Calculated properties

When an O atom (bonded to 2 In, 1 Ga and 1 Zn at 1.87 to 2.20 Å) in a-In–Ga–Zn–O with cation ratio In:Ga:Zn = 2:1:3 (quenched structure 4, no defects) is calculated with HSE06 on r2SCAN geometries (remark: such values missed their lab check; a learned potential made the glass), the ¹⁷O QCC (C_Q) is 2.72 MHz. We ran RPBE on r2SCAN geometries on vacancy-assisted Rh migration in Nb2N [P-31m] (on the Nb sublattice, in a pair with one Nb vacancy) (remark: not checked against measurements; activation energies built on it missed their lab check) and found that its Em in the (001) plane is 2.85 eV, its upper bound on the 3D migration barrier is 3.06 eV and its highest saddle-point energy for solute jumps, relative to the most stable solute–vacancy pair is 1.83 eV. We ran ωB97M-V/SMD//B3LYP-D4 on the aqueous cleavage of the Si-H bond of SiH-H on an edge of a ten-atom cage cut from silicon and capped with H, as on a (100) face (a cluster model of silicon) by water (helped by NH3) (associative attack at 1 molar etchant, with 3 more water molecules included explicitly) (remark: this method missed its lab check) and found that its ΔG‡(25 °C, largest rise from reactants or any earlier minimum) is 95.7 kJ mol⁻¹, its log10 of the Eyring rate constant per bond (s⁻¹) at 25 °C and 1 M etchant is -4.0 and its per-bond log_10(k_TST/L mol⁻¹ s⁻¹) at 25 °C in the dilute limit is -4.0. We ran ωB97M-V//ωB97X-D3(BJ) on the ZrCl3⁻-forming DEA pathway of gaseous ZrCl3(hmds), e⁻ + ZrCl3(hmds) → ZrCl3⁻ + hmds (hmds: bis(trimethylsilyl)amido) (remark: not checked against measurements; a ground state's spin is unsure) and found that its Eth (thermochemical, 0 K) is 3.21 eV. When mode I cleavage on (100) in Ti2N [P42/mnm] (anti-rutile-type structure, cut between atomic planes 0.46 Å apart, with Ti outermost on both sides) is calculated with r2SCAN meta-GGA (remark: r2SCAN probably overstates the clean faces' magnetism), the energy per unit area to pull the two half-crystals rigidly apart by 0.15 Å is 0.156 J/m2, the energy per unit area to pull the two half-crystals rigidly apart by 0.3 Å is 0.541 J/m2, the energy per unit area to pull the two half-crystals rigidly apart by 0.45 Å is 1.050 J/m2, the energy per unit area to pull the two half-crystals rigidly apart by 0.6 Å is 1.606 J/m2, the energy per unit area to pull the two half-crystals rigidly apart by 0.8 Å is 2.338 J/m2 and the energy per unit area to pull the two half-crystals rigidly apart by 1.05 Å is 3.137 J/m2. When a neutral Zn atom on Al's site in bare AlN(11-20) (cell area 1.07 nm²) is calculated with r2SCAN+rVV10 (remark: its k-points omit Γ, so the gap may be too wide), the highest occupied level of the slab (with Zn in the fifth atomic layer, relative to vacuum) is -6.10 eV and the lowest unoccupied level of the slab (with Zn in the fifth atomic layer, relative to vacuum) is -5.84 eV. We ran r2SCAN meta-GGA on a regular Si atom (as a self-trapping site) near the interface of amorphous SiO2 on amorphous InGaZnO4 (model 2) (5.5 Å into the amorphous SiO2 from interface 1, at a site bonded to 4 O, Fermi level at the VBM of amorphous InGaZnO4) (remark: one site in one model; not checked against measurements) and found that its E_form in charge state q = 0, referenced to the as-built neutral configuration is 0.00 eV. When Be and Hf co-doped wurtzite GaN (16.7% and 16.7% of cation sites, respectively) (0 GPa, Ga32Be8Hf8N48 quasirandom supercell, single configuration) is calculated with HSE06 hybrid DFT (remark: this method missed its lab check), the theoretical bandgap (counting any defect levels) is 3.3 eV. When the reaction Sc(MeCp)* → Sc(cyclo[C(CH2)CHCHCHCH])* + H* on Sc/Si-terminated ScSi(010) (axes c < a < b) is calculated with r2SCAN+rVV10//rev-vdW-DF2 (remark: the same calculation in rev-vdW-DF2 missed its lab check; the barrier may be too low, as DFT didn't follow the whole path), the activation barrier relative to the adsorbed reactant is 0.54 eV. When the reaction Ti(OiPr)4 → Ti(OiPr)3* + OiPr* (dissociative adsorption) on bare Ge(100), with buckled dimers (p(2×2)) (1.28 nm² cell) is calculated with r2SCAN+rVV10 (remark: crowded by its periodic images), the ΔZPE‡ (transition state minus adsorbed state) is 0.00 eV and the difference in zero-point energy between the transition state and the separated reactants is 0.01 eV. When outward diffusion of N at the Mo(111) surface (the most weakly bound atom of an adsorbed layer of 5.8 N atoms/nm² (3 per cell), with the others left on the surface, from its most stable site 2.15 to 4.3 Å deep to that up to 2.15 Å deep) is calculated with BEEF-vdW + harmonic transition-state theory on rescaled rev-vdW-DF2 geometries and vibrations (remark: not checked against measurements), the log₁₀[k(200 °C)/s⁻¹] is 0.1, the log₁₀[k(300 °C)/s⁻¹] is 2.3 and the log₁₀[k(400 °C)/s⁻¹] is 3.9. We ran r2SCAN + one-dimensional multiphonon theory with HSE06 coupling on Pb on Zn's site in zinc-blende ZnSe [F-43m] (net spin 0 μB at charge +2 and 1 μB at charge +1) (remark: other routes probably dominate; such values missed their lab check badly, and real capture can be far faster) and found that its direct multiphonon hole capture cross-section at 300 K, charge state +1 is 4e-22 cm². We ran PBEsol ΔSCF on HSE06 geometries on a Si atom (bonded to 1 B at 2.07 Å, 2 Si at 2.35 to 2.36 Å and 1 Ge at 2.45 Å; bonded to the added B; 0.8 Å into the Si0.75Ge0.25 from the interface) at a Si dangling bond (backed by two O and one Si) with B in place of the Si (charge 0; 1.1 Å into the amorphous SiO2 from the interface) in a stack of SiO2/Si0.75Ge0.25(110) strained to Si (remark: atoms' shifts narrowly missed their lab check; one small model of the interface; the frozen core made Si's shifts 12% too large in test molecules) and found that its XPS binding-energy shift of Si 2p from the same atom's defect-free value is 0.06 eV, its Si 2p initial-state shift referenced to the same atom without the defect is 0.02 eV and its screening part of the defect-induced Si 2p core-level shift (same atom, with vs. without the defect) is 0.04 eV. We ran HSE06-D3(BJ)//r2SCAN+rVV10 with a ωB97M-V cluster correction on the reaction SiH2Cl2(g) → SiH2Cl* + Cl* (dissociative adsorption; SiH2Cl goes to the P atom and Cl to the Ge atom) at the two atoms of one dimer (bare Ge and bare P) on otherwise H-covered Ge(001)-2×1 (2.56 nm² cell) (remark: r2SCAN+rVV10 missed its lab check on barriers) and found that its activation energy with respect to the adsorbed reactant is 0.53 eV, its ETS relative to separated reactants is 0.01 eV, its backward reaction barrier is 0.33 eV and its Ea,overall (largest energy increase from any state to a later one) is 0.53 eV. We ran HSE06 hybrid DFT on the Pt_In defect in InAl3P4 [P-43m] (alloy with an ordered atomic arrangement) (remark: spin-orbit coupling matters here, and is left out; less sure for a partly filled d or f shell; a charge may not be stable; the host's gap may be too narrow) and found that its (2+/1+) defect level above the top of the valence band is 0.01 eV and its (2+/1+) defect level below the bottom of the conduction band is 2.39 eV. When substitutional In on an Al site near the amorphous Al2O3/amorphous In3GaZn2O8 interface (site in the amorphous Al2O3 film, 5.3 Å off interface 1, CN = 5 (O)) is calculated with HSE06 hybrid DFT (remark: one site in one model), the total spin magnetization in charge state 0 is 0.00 μB, the nearest-neighbour distance of the In atom (In–O), q = 0 is 1.944 Å and the intrinsic atomic orbital (IAO) partial charge of In in charge state 0 is 1.33 e.